DFT results

Within ωB97M-V//r2SCAN+rVV10, the reaction SiMe3(NMe2) → SiMe3* + NMe2* (SiMe3(NMe2) = (dimethylamino)trimethylsilane) on F-terminated amorphous Al₂O₃ (7.2 F nm⁻²) (1.11 nm² periodic slab model) (remark: not checked against measurements; a product has no bond to the surface, and might desorb; one patch of a glass that a learned potential made; the slab has a lower form) is found to have an energy change of reaction from isolated reactants to adsorbed products of -0.95 eV.